First-principles data

| crystal | system | functional | remark | result |
|---|---|---|---|---|
| amorphous 1:2:1 indium-gallium-zinc oxide | Zn atom (bonded to 4 O; 3.41 Å from the defect) at an O vacancy (charge +2; the missing O was bonded to 1 In and 2 Ga; nearest metals In at 1.8 Å, Ga at 2.1 Å, Ga at 2.9 Å, Zn at 3.2 Å and Ga at 3.3 Å) | LAK on r²SCAN geometries | such values missed their lab check; a learned potential made the glass | zinc-67 quadrupolar coupling C_Q 17.1 MHz |
| amorphous 5:1:6 indium-gallium-zinc oxide | Zn atom (bonded to 4 O; 2.42 Å from the defect) at an O vacancy holding two H (charge 0; as two H on metals; the missing O was bonded to 3 In; nearest metals In at 2.0 Å, In at 2.4 Å, In at 2.5 Å, In at 2.6 Å and In at 3.1 Å) | DFT-r2SCAN | such values missed their lab check; a learned potential made the glass; includes a lasting rearrangement of the glass | zinc-67 quadrupolar coupling C_Q 23.5 MHz; asymmetry ηQ of the quadrupole coupling tensor 0.27 |